First-principles data

1. Co₂AgAl₃ in P4/mmm, (110)-oriented surface, 6.0 Å thick film: DFT (LDA) WF 4.89 eV